Simulation summary

When the reaction Ru(acac)2(CO)2* → Ru(CH3C(O)CC(CH3)O)(acac)(CO)2* + H* on Al-terminated RuAl(100) (acac: acetylacetonate) is calculated with harmonic transition-state theory on RPBE//rev-vdW-DF2 (remark: the barrier may be far too high, as the path may not begin at the reactant's lowest pose), the log10(kf/s⁻¹) at 200 °C is -4.1, the log10(kf/s⁻¹) at 300 °C is -1.3 and the log10(kf/s⁻¹) at 400 °C is 0.7.
When one Ar atom in Si-rich a-SiN:H with 13 at.% H (Si52N56H16 model) (at one cell's bottleneck, in a ring of 6 Si and 5 N atoms, centred 0.92 Å from the nearest atom of the undisturbed glass, closest contact Ar to N 2.52 Å, at the transition state) is calculated with r2SCAN+rVV10 (remark: the glass is a bond-switching model; bonds of the glass change), the ω_harm of the guest (highest mode, fixed host) is 350 1/cm and the harmonic vibrational frequency of the guest's 2nd highest mode with the glass atoms frozen is 230 1/cm.
We ran rev-vdW-DF2 on the surface reaction WOF4_ad → WOF3_ad + F_ad on Si-terminated WSi2(112) (tetragonal phase) in the presence of 7.2 coadsorbed H per nm² (1.24 nm² cell) (remark: this method missed its lab check on clean surfaces' barriers; the barrier may be too high, as the path starts above the reactants' lowest state; the layer rearranges into a higher form than its reference, and a lower one may exist) and found that its energy barrier for the surface reaction from the adsorbed initial state is 0.65 eV.
When aluminium arsenide (F-43m) (under a constant hydrostatic tension of 2 GPa, in tension along [111], other stresses relaxed, stress and strain counted from the hydrostatic state) is calculated with DFT-r2SCAN, the transverse strain perpendicular to the loading direction and to [1-10] at 1% tensile strain is -0.2 %, the transverse strain perpendicular to the loading direction and to [1-10] at 2.5% tensile strain is -0.4 %, the transverse strain perpendicular to the loading direction and to [1-10] at 5% tensile strain is -0.7 %, the transverse strain perpendicular to the loading direction and to [1-10] at 7.5% tensile strain is -1.0 %, the transverse strain perpendicular to the loading direction and to [1-10] at 10% tensile strain is -1.2 % and the transverse strain perpendicular to the loading direction and to [1-10] at 12.5% tensile strain is -1.3 %.